amorphous InGaZnO4 surface with OH at an areal density of 6.9 nm⁻², surface Ga atom (bonded to 4 O; 2.5 Å below the surface's top heavy atom; one of 2 alike)
functional: r²SCAN+rVV10
remark: one small patch, and a learned potential made the glass; the surface is metastable, as it has a lower form
d_min(Ga–O): 1.82 Å
largest bond length d(Ga–O): 1.88 Å